Calculated properties

r²SCAN run on Zr₂Ni₃Ga₅ (space group Cmc2₁) finished: nearest-neighbour Ni–Ga distance = 2.36 angstrom, nearest-neighbour Zr–Ni distance = 2.62 angstrom